{"compound": "BaCuAs", "space_group": "P63/mmc", "method": "r2SCAN+rVV10", "frequency-pressure slope of the highest phonon mode [cm-1/GPa]": 7.3, "mode gamma of the highest-energy phonon": 2.41, "lowest mode Grüneisen constant from 50 cm-1 upwards": 0.2, "bulk modulus [GPa]": 60}
{"compound": "La3AlC", "space_group": "Pm-3m", "method": "r2SCAN", "remark": "has imaginary modes", "frequency of the most unstable phonon mode [cm-1]": -249, "frequency of the highest phonon mode [cm-1]": 394}
{"compound": "MgSnTeO6", "space_group": "P321", "system": "valence-band holes", "method": "HSE06 with spin–orbit coupling", "remark": "The holes are so heavy that they may hop rather than move in bands, which the calculation assumes", "Seebeck coefficient at 900 K and a carrier concentration of 1e+18 cm⁻³ [uV/K]": 885, "Seebeck coefficient at 900 K and a carrier concentration of 1e+19 cm⁻³ [uV/K]": 687, "Seebeck coefficient at 900 K and a carrier concentration of 1e+20 cm⁻³ [uV/K]": 489, "Seebeck coefficient at 900 K and a carrier concentration of 1e+21 cm⁻³ [uV/K]": 290}
{"compound": "B2 TiOs", "space_group": "Pm-3m", "system": "valence-band holes", "method": "HSE06 with spin–orbit coupling", "Seebeck coefficient at 600 K and a carrier concentration of 1e+18 cm⁻³ [uV/K]": -1, "Seebeck coefficient at 600 K and a carrier concentration of 1e+19 cm⁻³ [uV/K]": -1, "Seebeck coefficient at 600 K and a carrier concentration of 1e+20 cm⁻³ [uV/K]": -1, "Seebeck coefficient at 600 K and a carrier concentration of 1e+21 cm⁻³ [uV/K]": 5}
{"compound": "Al5P3S3", "space_group": "Pmm2", "method": "r2SCAN", "hole Fröhlich coupling constant": 1.40, "stabilisation energy of the hole polaron [meV]": 77, "m_pol (holes) [m_0]": 2.3, "mean energy of the longitudinal polar phonons [meV]": 51}
{"compound": "RbGaPH", "space_group": "P3m1", "method": "r2SCAN", "phonon free energy at 50 K [meV per atom]": 71, "phonon free energy at 100 K [meV per atom]": 67, "phonon free energy at 200 K [meV per atom]": 50, "phonon free energy at 298 K [meV per atom]": 24, "phonon free energy at 600 K [meV per atom]": -90, "phonon free energy at 1000 K [meV per atom]": -295}
{"compound": "Sr3CuFe2O8", "space_group": "Pmm2", "method": "r2SCAN+U", "average vibrational frequency of the strontium atoms [cm-1]": 136, "average vibrational frequency of the copper atoms [cm-1]": 235, "average vibrational frequency of the iron atoms [cm-1]": 282, "average vibrational frequency of the oxygen atoms [cm-1]": 343}
{"compound": "VIrSn", "space_group": "F-43m", "method": "r2SCAN", "remark": "signs depend on the cell's orientation", "piezoelectric strain coefficient d14 [pC/N]": -35.3}
{"compound": "NaLi5Sn4", "space_group": "R3m", "method": "HSE06 with spin–orbit coupling", "intrinsic carrier concentration ni at T = 300 K [per cm³]": 1.2e+21, "intrinsic carrier concentration ni at T = 600 K [per cm³]": 1.3e+21, "intrinsic carrier concentration ni at T = 900 K [per cm³]": 1.3e+21}
{"compound": "6H-rubidium magnesium hydride", "system": "at a temperature of 300 K", "method": "r2SCAN", "cutoff frequency for 50% of the phonon heat transport in 100 nm grains [cm-1]": 57, "cutoff frequency for 90% of the phonon heat transport in 100 nm grains [cm-1]": 199}
{"compound": "CuAu2F6", "space_group": "C2/c", "method": "r2SCAN", "remark": "has imaginary modes; without LO-TO splitting", "top zone-centre optical mode [cm-1]": 583}
{"compound": "rhenium(III) bromide", "space_group": "R-3m", "method": "r2SCAN+rVV10", "average vibrational frequency of the rhenium atoms [cm-1]": 176, "average vibrational frequency of the bromine atoms [cm-1]": 135}